Within HSE06 hybrid DFT, Ag_i in β-Si3N4 (charge 0, spin 1/2, about C3h symmetry, nucleus: Ag with 9 N at 2.53 to 2.86 Å and 3 Si at 2.71 Å, part of the defect and with the most spin) (remark: transition-metal guests' couplings missed their lab check; the orbital term is left out, and may be large) is found to have an anisotropic ¹⁰⁷Ag hyperfine constant b (A∥ = a + 2b) of -1.54 MHz.